{"formula": "bare amorphous InGaZnO4 substrate", "case": "C atom (bonded to F and 2 C, and to Ga of the surface) of intact adsorbed hexafluorobutadiene, surface concentration Γ = 0.86 nm⁻²", "xc": "HSE06 ΔSCF on r2SCAN+rVV10 geometries", "remark": "not checked against measurements; one small patch, and a learned potential made the glass; a bond of the surface opens", "core-level C 1s binding-energy shift (relative to C bonded to 2 C and F in gaseous C4F6) [eV]": -2.08}
{"formula": "amorphous SiO2 bearing 4.1 OH groups per square nanometer", "case": "N atom (in a molecule with no bond to the surface; bonded to 3 H; accepting an H bond from O, donating an H bond to O) of intact adsorbed NH3, surface concentration Γ = 0.69 nm⁻²", "xc": "r2SCAN ΔSCF on r2SCAN+rVV10 geometries", "remark": "its lab check passed, but had no case like this; one small patch, and a learned potential made the glass; the surface is metastable, as it has a lower form", "core-level N 1s binding energy (from the vacuum level of the adsorbate-free surface, calibrated to one measured line) [eV]": 405.66}
{"formula": "adsorbed H atom on C6H6-precovered Mo(110), C6H6 precoverage 1.7 × 10¹⁴ cm⁻²", "case": "1.75 nm² surface supercell", "xc": "optB88-vdW//rev-vdW-DF2", "remark": "the same calculation in rev-vdW-DF2 missed its lab check on clean surfaces; the clean surface's cell may differ in width", "change in adsorption energy from the clean surface (positive if weaker) [eV]": -0.02}
{"formula": "Cl on O's site in a stack of amorphous HfO2 and amorphous SiO2 between TiN(001) electrodes with 1.7 more O per nm²", "case": "2.4 Å from the electrode's outer plane at interface 1 (with the amorphous HfO2), at a site bonded to 2 Hf + 1 Ti, 8.6×10¹³ per cm²", "xc": "DFT (r2SCAN)", "remark": "one site in one model; includes a wider rearrangement of the stack; not checked against measurements", "formation energy at the electrode's Fermi level (against Cl2 molecules and O2 molecules) [eV]": 4.67}